Calculated properties

Compound & Symmetry & System & Theory & Result \\
\hline
CaPdAgPb2 & I-4m2 & - & LAK & enthalpy of formation -0.1 eV/atom \\
Ge10H16O5 & No. 1 & at 2 GPa & vdW-DF-cx & computed direct band gap 3.054 eV \\